At the an optimally tuned hybrid (PBE-based) level, YAP (AlYO3) shows an optimally tuned short-range exact-exchange fraction of 30.7 % and a spread of the Wannier function used for tuning of 1.07 Å².
According to an optimally tuned hybrid (PBE-based), triclinic Cs14Te3P4O16 (P1) has an optimally tuned short-range exact-exchange fraction of 34.5 % and a spread of the Wannier function used for tuning of 3.16 Å².